Sc3HfZr2Ru3Ir3 [Imm2]
functional: r²SCAN
mean distance from Hf to its 8 nearest neighbours: 2.793 Å

MgHf4TiNi6 [Imm2]
functional: r²SCAN
mean distance from Hf to its 8 nearest neighbours: 2.705 Å

Hf3V3Ag4 [Amm2]
functional: r²SCAN
mean distance from Hf to its 8 nearest neighbours: 2.839 Å

Ca3HfTi2Ir3Ga3 [Imm2]
functional: HSE06
mean distance from Hf to its 8 nearest neighbours: 2.851 Å